Simulation summary

Ca<sub>3</sub>MgSnTe<sub>5</sub> (R3m) by r²SCAN+rVV10 -> total magnetic moment per atom 0.00 μB/atom
Al<sub>4</sub>BeCuLi<sub>3</sub>MgS<sub>8</sub>Se<sub>2</sub> (P1) by r2SCAN meta-GGA -> total magnetic moment per atom 0.00 μB/atom
Al<sub>3</sub>F<sub>14</sub>H<sub>4</sub>K<sub>9</sub> (P2<sub>1</sub>/c) by r2SCAN meta-GGA -> total magnetic moment per atom 0.00 μB/atom
PbGe24Si11O72 (P222) by r2SCAN meta-GGA -> total magnetic moment per atom 0.00 μB/atom